DFT results

According to r2SCAN, O2 Ti1 (Fd-3m) (remark: doubtful: it includes the strain energy of another functional's geometry) has a ΔE (vs. P3121 phase) of -2.65 meV atom⁻¹.

At the PBE+D3 level, fluorite-type SiO2 (Fm-3m) shows a ΔE (vs. P3121 phase) of 1083 meV atom⁻¹.

At the SCAN level, Te-I (remark: doubtful: it includes the strain energy of another functional's geometry) shows a ΔE (vs. P3121 phase) of 0.03 meV atom⁻¹.

At the LDA level, rutile GeO2 (P42/mnm) shows a ΔE (vs. P3121 phase) of -95.68 meV atom⁻¹.

According to rSCAN, Hg1 Te1 (F-43m) has a ΔE (vs. P3121 phase) of -156.2 meV atom⁻¹.